Simulation summary

formula & system & functional & remark & result \\
\hline
cubic diamond (C) & vacancy-assisted diffusion of substitutional Ge on C sites, path: the lowest for long-range travel, charge -2 & r²SCAN & - & migration energy barrier 8.19 eV \\
elementary step CH$_{3}$O* + * → HCHO* + H* on Cu(111) & - & rev-vdW-DF2 & - & d$_{TS}$(C-H), breaking bond 1.62 Å; magnitude of the imaginary frequency at the transition state in the rigid-slab approximation 810 cm-1; net charge on the adsorbate at the saddle point (Bader partitioning) -0.50 e; ZPE correction to the forward barrier -0.21 eV \\
a free-standing (001) film of 6 cation layers cut from polar orthorhombic (Pca21) HfO2 & polar axis c, with 2 × (O replaced by NH) on each face per 26 Å² cell, faces named by its polarization as cut & LDA on r2SCAN+rVV10 geometries & not checked against measurements; the film left that phase as it relaxed, and what it became depends on the search; rough, as the bare film leaves this phase & ΔE$_{rxn}$ of the bare slab with NH$_{3}$, evolving H$_{2}$O, per O exchanged for NH (negative if exothermic) 0.910 eV \\
fluorine substituting for oxygen in amorphous indium zinc oxide with In:Zn = 1:5 & at an O site originally bonded to Zn at 1.94 Å, In at 2.09 Å, In at 2.25 Å, Fermi level at the conduction band minimum, against ½F2 and ½O2 & r²SCAN & a learned potential made the glass; not checked against measurements; one site in one model; may include the glass's own relaxation & defect formation energy, q = +1 -1.67 eV \\